Calculated properties

PBEsol ΔSCF on r2SCAN geometries predicts that a vacant As site paired with Mg substituting for Ga in GaAs (charge -2, atom: As with 3 Ga at 2.42 to 2.43 Å and 1 Mg at 2.61 Å, 2.6 Å from the defect) (remark: such values missed their lab check; one k-point can split like atoms by about 0.3 eV) has a core-level As 3d binding-energy shift (relative to the perfect crystal) of -0.83 eV.